DFT results

The (01-12) surface of Ag2PtF6 (R-3) (ending in F over Ag, from the bulk band edges) was studied in r2SCAN+rVV10, where its VBM depth below vacuum equals 7.92 eV.
Al on Zr's site next to Ta on Hf's site in HfZrO4 (Pc) (an ordered alloy) was studied in r2SCAN (remark: the host may rearrange around Al_Zr–Ta_Hf(+2); the host may rearrange around Al_Zr(+1)), where its Eb (Al_Zr⁺ + Ta_Hf⁺ → (Al_Zr–Ta_Hf)²⁺, positive = bound) equals 0.15 eV.
Lithium at the mercury position in Ag2HgSiS4 (I-42m) (in the growth limit that most favours this defect) was studied in r2SCAN with HSE06 band edges, where its formation energy with the Fermi level at midgap equals 0.14 eV.
The (100) facet of Ag2HgSiTe2Se2 (C2) (top layer Ag, then Te, from the bulk band edges) was studied in r2SCAN+rVV10, where its conduction band minimum below the vacuum level equals 4.38 eV.